{"compound": "SrSiN2", "space_group": "P21/c", "system": "(100) surface, ending in Sr over 2 N", "method": "r2SCAN", "γ_surf [J m⁻²]": 0.68}
{"compound": "Ir₂Al₉", "space_group": "P2₁/c", "system": "(111) face, terminated by Al over Al and 2 Al", "method": "r2SCAN", "γ_surf [J m⁻²]": 1.31}
{"compound": "NdOs₂Si₂", "space_group": "I4/mmm", "system": "(101) face, terminated by Si over Os", "method": "r2SCAN", "γ_surf [J m⁻²]": 2.42}
{"compound": "BaTa2V2O11", "space_group": "R-3m", "system": "(0001) surface, ending in half a plane of Ba over O", "method": "r2SCAN", "γ_surf [J m⁻²]": 0.56}
{"compound": "Hf₂Pd₂InBi", "space_group": "I4̄2d", "system": "(001) face, terminated by a half-occupied layer of Pd over Hf₂InBi", "method": "r2SCAN", "γ_surf [J m⁻²]": 1.61}
{"compound": "Al₄GeO₈", "space_group": "C2/m", "system": "(711̄) face, terminated by Al₄GeO₈ over Al₄GeO₈", "method": "r2SCAN", "γ_surf [J m⁻²]": 1.87}
{"compound": "SrMg₂O₃", "space_group": "Immm", "system": "(011) face, terminated by a half-occupied layer of Sr over O", "method": "r2SCAN", "γ_surf [J m⁻²]": 1.25}
{"compound": "InOF", "space_group": "Fddd", "system": "(001) surface, ending in half a plane of F over O", "method": "r2SCAN", "γ_surf [J m⁻²]": 1.35}
{"compound": "ErZn2", "space_group": "Imma", "system": "(011) surface, ending in ErZn over Zn", "method": "r2SCAN", "γ_surf [J m⁻²]": 1.15}
{"compound": "W₃B₂", "space_group": "P4/mbm", "system": "(201) face, terminated by B over W", "method": "r2SCAN", "γ_surf [J m⁻²]": 2.83}
{"compound": "RuRhGa₂", "space_group": "Fm3̄m", "system": "(110) face, terminated by RuRhGa₂ over RuRhGa₂", "method": "r2SCAN", "γ_surf [J m⁻²]": 1.83}
{"compound": "Mg2CdSe3", "space_group": "Cc", "system": "(010) surface, ending in MgCdSe2 over Mg2Se2", "method": "r2SCAN+rVV10", "γ_surf [J m⁻²]": 0.57}
{"compound": "rock-salt indium(III) arsenide", "system": "(111) face, terminated by a half-occupied layer of As over In", "method": "r2SCAN", "γ_surf [J m⁻²]": 0.58, "measured": "InAs (F-43m): surface energy = 0.43 J/m² (single crystal, (110) face, indentation)"}
{"compound": "NaNbO₂F₂", "space_group": "P2₁/c", "system": "(001) face, terminated by O over NaF", "method": "r2SCAN", "γ_surf [J m⁻²]": 0.65}
{"compound": "Bi₂P₄O₁₃", "space_group": "C2/c", "system": "(201̄) face, terminated by O over O and 2 O", "method": "r2SCAN", "γ_surf [J m⁻²]": 0.66}
{"compound": "Ag₂PtF₆", "space_group": "R3̄", "system": "(0001) face, terminated by 3 F over Ag", "method": "r2SCAN+rVV10", "γ_surf [J m⁻²]": 0.23}
{"compound": "GdCu₂Sn₂", "space_group": "P4/nmm", "system": "(100) face, terminated by GdCu₂Sn₂ over GdCu₂Sn₂", "method": "r2SCAN", "γ_surf [J m⁻²]": 0.99}
{"compound": "VO2", "space_group": "I4/m", "system": "(110) surface, ending in O over V", "method": "r2SCAN+U", "γ_surf [J m⁻²]": 0.62}
{"compound": "RbY(SeO₃)Cl₂", "space_group": "P1̄", "system": "(001) face, terminated by Rb over Cl, Cl, Se, O and O", "method": "r2SCAN", "γ_surf [J m⁻²]": 0.11}
{"compound": "BiSbTe₃", "space_group": "P2/m", "system": "(001) face, terminated by 2 Te over BiSb", "method": "r2SCAN+rVV10", "γ_surf [J m⁻²]": 0.16}
{"compound": "Al₂GeS", "space_group": "I4̄2d", "system": "(110) face, terminated by Al₂GeS over Al₂GeS", "method": "r2SCAN", "γ_surf [J m⁻²]": 0.78}
{"compound": "B2 TmZn", "system": "(111) face, terminated by a half-occupied layer of Zn over Tm", "method": "r2SCAN", "γ_surf [J m⁻²]": 1.42}
{"compound": "ordered Cd₀.₈Zn₀.₂Se", "space_group": "R3m", "system": "(112̄0) face, terminated by Cd₄ZnSe₅ over Cd₄ZnSe₅", "method": "r2SCAN+rVV10", "γ_surf [J m⁻²]": 0.45}
{"compound": "TaNbO5", "space_group": "P21/c", "system": "(001) surface, ending in 2 O over Nb", "method": "r2SCAN", "γ_surf [J m⁻²]": 0.85}